DFT results

ωB97M-V//PBE0-D3(BJ) run on gas-phase reaction MoO2Cl2(SMe2) → MoO2Cl2 + Me2S (remark: this method missed its lab check) finished: bond strength as the dissociation enthalpy at T = 298 K = 53.5 kJ mol⁻¹, ΔrG (298 K, 1 bar) = 5 kJ mol⁻¹, ΔrG (500 K, 1 bar) = -29 kJ mol⁻¹, ΔrG (700 K, 1 bar) = -62 kJ mol⁻¹
ωB97X-D3(BJ) run on gaseous ZrCl3I⁻, doublet, anion of: trichloroiodozirconium finished: distance from central Zr to ligand Cl = 2.412 Å, r(Zr-I) = 2.766 Å, smallest angle between two Zr–Cl bonds at the same Zr atom = 102 degrees, θ_max(Cl–Zr–Cl) = 127 degrees, minimum Cl-Zr-I angle = 101 degrees, largest ∠Cl–Zr–I = 124 degrees
hybrid DFT (HSE06) run on hexagonal GeO2, H hopping between interstitial positions, path: the lowest for long-range travel, charge +1 (remark: not checked against measurements) finished: E_mig = 0.36 eV
harmonic transition-state theory on RPBE//rev-vdW-DF2 run on the reaction CH3N(CH2)CH3* + O* → CH3N(CH)CH3* + OH* on Ru(0001) finished: base-10 logarithm of the per-site forward rate constant in s⁻¹ at 200 °C and unit coverages = -1.1, base-10 logarithm of the per-site forward rate constant in s⁻¹ at 300 °C and unit coverages = 1.4, base-10 logarithm of the per-site forward rate constant in s⁻¹ at 400 °C and unit coverages = 3.2, 300 °C reverse rate constant per site at unit coverages, log10(k/s⁻¹) = 4.6
PBEsol on r2SCAN geometries run on RuAl (Pm-3m), Ag migration by the vacancy mechanism, on Ru's site, paired with a vacancy of Ru, rich limits set by the pure elements or spontaneous vacancies, ignoring other compounds (remark: the same calculation in r2SCAN missed its lab check; an upper bound; diffusion in real samples may be far faster) finished: Ru-rich activation energy for diffusion via equilibrium vacancies = 4.07 eV, Al-rich activation energy for diffusion via equilibrium vacancies = 2.82 eV
r2SCAN+rVV10//rev-vdW-DF2 run on the reaction HiPr-amd* → iPr-amd* + H* on Si-terminated NiSi2(111), HiPr-amd: N,N'-diisopropylacetamidine, iPr-amd: N,N'-diisopropylacetamidinate (remark: not checked against measurements) finished: ΔE_rxn (species adsorbed separately) = -0.28 eV
r2SCAN with half a core hole run on amorphous InGaZnO4, O atom (neighbours Ga at 1.87 Å (which has 4 O), Zn at 1.92 Å (3 O), Zn at 2.08 Å (4 O), Zn at 2.19 Å (5 O)), defect-free, quenched sample 8, 1 eV broadening, energy scale calibrated to ZnO's measured peak (remark: such values missed their lab check; a learned potential made the glass) finished: X-ray absorption onset E_onset at the O K edge (0.25 Mb criterion) = 532.09 eV, O K-edge XAS intensity-weighted average energy (IWAE, 528–548 eV) = 538.94 eV, E_peak (O K-edge XAS, peak 1 of 4) = 534.1 eV, energy of the 2nd of 4 peaks in the O K-edge XANES = 535.9 eV, O K-edge absorption peak energy (3rd of 4 peaks) = 541.8 eV, E_peak (O K-edge XAS, peak 4 of 4) = 545.8 eV
RPBE on rescaled rev-vdW-DF2 geometries run on interstitial fluorine just below the silicon-terminated (111) surface of C54-phase TiSi2, axes a < b < c, the most weakly bound atom of an adsorbed layer of 10.3 F atoms/nm² (7 per cell), with the others left on the surface, most stable site 2.15 to 4.3 Å deep (remark: the same calculation in rev-vdW-DF2 missed its lab check on pure metals; the clean surface is partly reconstructed; the layer reconstructs the surface, and other reconstructions may be lower; metastable, as a structure with a displaced host atom lies lower) finished: E_rel with respect to F_ads = 4.17 eV
ωB97M-V//ωB97X-D3(BJ) run on gas-phase dissociative ionization e⁻ + TiF4(SMe2) → TiF3(SMe2) + F⁺ + 2 e⁻ (remark: not checked against measurements) finished: thermochemical onset at 0 K = 22.70 eV
rev-vdW-DF2 run on the reaction CH3CH2CH3* → CH3CH2CH2* + H* on Al-terminated θ-CuAl2(001) (remark: not checked against measurements) finished: ΔE_rxn (species adsorbed separately) = 0.29 eV
ωB97M-V//ωB97X-D3(BJ) run on gas-phase fragmentation reaction [IrI(CO)2]⁺ → [CO]⁺ + IrI(CO) (remark: not checked against measurements; includes a large, rough spin-orbit shift; a ground state's spin is unsure) finished: reaction energy for dissociation at 0 K = 7.53 eV
transition-state theory on rev-vdW-DF2//r2SCAN+rVV10 run on bare W(110) surface, reaction Ta(NMe2)5 → Ta(NMe2)4* + NMe2* (Ta(NMe2)5 = pentakis(dimethylamido)tantalum) at a full inhibitor layer of butanethiol (bound by BuSH → C4H9* + S* + ½ H2; 2.7 per nm²), less one molecule per cell,, 1.48 nm² cell, gas at 10 Pa (remark: not checked against measurements; a product has no bond to the surface, and might desorb; from a constrained structure, not a true saddle; the inhibitors move aside, over an unknown barrier; the product can fall back, so it assumes a further step that takes 1 s; with estimated vibrations) finished: log₁₀ of the net reaction rate per surface site (s⁻¹) at 150 °C, side reactions ignored = -10.8, log₁₀ of the net reaction rate per surface site (s⁻¹) at 250 °C, side reactions ignored = -12.2, log₁₀ of the net reaction rate per surface site (s⁻¹) at 350 °C, side reactions ignored = -13.1
ωB97M-V//PBE0-D3(BJ) run on gas-phase reaction GeMe3(NEtMe) → GeHMe3 + MeN=CHMe (remark: not checked against measurements) finished: ΔH_rxn at 298 K = 83.2 kJ mol⁻¹, ΔrG (298 K, 1 bar) = 34 kJ mol⁻¹, ΔrG (500 K, 1 bar) = -1 kJ mol⁻¹, ΔrG (700 K, 1 bar) = -36 kJ mol⁻¹
transition-state theory on r2SCAN+rVV10 run on α-cristobalite SiO2(101) with 4.9 single silanols per nm², reaction O-InMe2* + H → O-InMe(CH2)* + H2 (hydrogen abstraction by a radical; following O-H* + InMe3 → O-InMe2* + CH4; the grafted In is bonded to one O and one OH of the surface), 1.63 nm² cell (remark: not checked against measurements) finished: log10 of the pseudo-first-order rate constant (s⁻¹) for reaction of a free site with the gas at 1 Torr and 100 °C = 3.9, log10 of the pseudo-first-order rate constant (s⁻¹) for reaction of a free site with the gas at 1 Torr and 200 °C = 4.3, log10 of the pseudo-first-order rate constant (s⁻¹) for reaction of a free site with the gas at 1 Torr and 300 °C = 4.6, log10 of the pseudo-first-order rate constant (s⁻¹) for reaction of a free site with the gas at 1 Torr and 400 °C = 4.8
rev-vdW-DF2 run on CHCHC* on C-precovered Rh(111), 4.0 C nm⁻², 1.01 nm² cell (remark: this method missed its lab check on clean surfaces; the layer rearranges into a higher form than its reference, and a lower one may exist) finished: formation energy (reference species: CH4(g), H2(g)) = 3.72 eV, ΔΔE_ads vs. clean surface (positive = weaker binding) = 0.62 eV
r2SCAN+rVV10//rev-vdW-DF2 run on atomic H adsorbed on Si-terminated tetragonal MoSi2(112) precovered with 7.3 N per nm², 1.24 nm² cell (remark: the same calculation in rev-vdW-DF2 missed its lab check on clean surfaces; the surface itself rearranges; the layer has a lower arrangement that the search missed; may include a further rebuilding of the surface) finished: formation energy relative to H2(g) = -0.62 eV, ΔΔE_ads vs. clean surface (positive = weaker binding) = 0.00 eV